compound; system; functional; remark; harmonic frequency [cm-1]
amorphous SiO2 with 2.1 OSiMe3/nm² and 2.1 OH/nm²; band of the antisymmetric Si-O stretch of OH bonded to Si (one mode per cell), 1.5 nm² cell; rev-vdW-DF2; "such values missed their lab check in r2SCAN+rVV10; one small patch, and a learned potential made the glass"; 1030